DFT results

Mo-Re compound MoRe (R-3m) by PBE => density 15.15 g cm⁻³, mean NN distance 2.794 angstrom, cell length a 2.794 angstrom, c 13.72 angstrom, average distance from the Re site to its 12 nearest neighbors 2.796 angstrom